Computed values

formula & symmetry & method & shear modulus [GPa] & modulus of elasticity in tension [GPa] \\
\hline
Nb8Rh23Ag & #123 & r²SCAN & 149 & 376 \\
Pd3Te8 & #148 & r2SCAN+rVV10 & 32 & 83 \\